crystal & symmetry & case & functional & remark & result \\
\hline
TiSiC2 & P-4m2 & +1.6% axial strain in the [100] direction & PBEsol & - & E_strain 2.591 meV/atom; uniaxial stress (tension positive) 4.449 GPa \\
Sc6AlN7 & Immm & ε_biax = -0.8% in the (001) plane & r²SCAN+rVV10 & - & E_strain 2.274 meV/atom; mean in-plane normal stress in the tension-positive convention -4.224 GPa \\
rhombohedral graphite (C) & R-3m & -3.6% biaxial strain in the (0001) plane, other dimensions held & vdW-DF3-opt2 & - & E_strain 98.16 meV/atom; mean in-plane normal stress in the tension-positive convention -54.08 GPa \\
SnPS3 & R-3 & -3% axial strain in the [11-20] direction & r²SCAN+rVV10 & doubtful: the cells may differ in a second way, such as a distortion that only some of them made, so their differences needn't come from the stated change & E_strain -1.108 meV/atom; uniaxial stress (tension positive) 0.247 GPa \\